Calculated properties

Task: estimate the PBE0@PBE result for a (10-10) thin film of CdSe (cadmium selenide) (approximately 15 Å thick).
Answer: ionization energy 6.60 eV

Task: estimate the GGA-PBE result for the (001) face of GeO2 (germania) [#12] (film 19.2 angstroms in thickness).
Answer: ionization energy 7.38 eV

Task: estimate the LDA result for a (110) thin film of SnTiS4 (thickness: approx. 8 Å, indexing: ordered cell, substitution: Se for outermost S).
Answer: ionization energy 6.18 eV

Task: estimate the GGA-PBE result for the (11-20) face of ordered AgCl0.5Br0.5 [#166] (film 7.9 angstroms in thickness).
Answer: ionization energy 5.60 eV